[ωB97M-V without VV10//ωB97X-D3(BJ)] gaseous GaBr3, name: gallium tribromide: total dipole moment = 0.01 D
[scalar-relativistic r2SCAN] two-atom system of uncharged O and Cd in free space, lowest-lying state found, taken as positive with the positive pole at Cd: permanent dipole moment (PDM) at R = 1.1 Å = 0.14 D, permanent dipole moment (PDM) at R = 1.2 Å = 1.25 D, permanent dipole moment (PDM) at R = 1.3 Å = 2.34 D, permanent dipole moment (PDM) at R = 1.4 Å = 3.32 D, permanent dipole moment (PDM) at R = 1.5 Å = 4.14 D, permanent dipole moment (PDM) at R = 1.6 Å = 4.79 D
[scalar-relativistic r2SCAN] two-atom system of uncharged Ti and Bi in free space, lowest-lying state found, taken as positive with the positive pole at Bi: permanent dipole moment (PDM) at R = 1.3 Å = -2.47 D, permanent dipole moment (PDM) at R = 1.4 Å = -2.47 D, permanent dipole moment (PDM) at R = 1.5 Å = -2.14 D, permanent dipole moment (PDM) at R = 1.6 Å = -1.73 D, permanent dipole moment (PDM) at R = 1.8 Å = -2.93 D, permanent dipole moment (PDM) at R = 2 Å = -3.58 D
[ωB97X-D3(BJ)] gaseous Co(NH2NH)(CO)2: permanent dipole moment = 3.89 D
[ωB97M-V without VV10//ωB97X-D3(BJ)] gaseous Si(CH2SiMe3)Cl3, name: trichloro(trimethylsilylmethyl)silane: total dipole moment = 2.47 D
[PBE0-D3(BJ)] gaseous Al(CH3CH(CH2)CH3)2(iPr-amd), iPr-amd: N,N'-diisopropylacetamidinate: permanent electric dipole moment = 3.75 D, HOMO level = -6.25 eV, calculated frontier orbital energy gap = 5.82 eV, zero-point correction = 1280.1 kJ mol⁻¹, standard entropy S° at 298 K = 709 J/(mol K)
[PBE0-D3(BJ)] gaseous Hf(OMe)3(SMe): permanent dipole moment = 2.86 D, energy of the highest occupied molecular orbital = -6.34 eV, calculated E_LUMO − E_HOMO = 5.91 eV, ZPE correction to the electronic energy = 427.1 kJ mol⁻¹, standard entropy S° at 298 K = 561 J/(mol K), harmonic wavenumber of the strongest infrared band = 1224 cm-1
[PBE0-D3(BJ)] gaseous ZnCl(SH): permanent dipole moment = 1.18 D, energy of the highest occupied molecular orbital = -7.77 eV, calculated E_LUMO − E_HOMO = 6.39 eV, ZPE correction to the electronic energy = 26.4 kJ mol⁻¹, standard entropy S° at 298 K = 304 J/(mol K), harmonic wavenumber of the strongest infrared band = 495 cm-1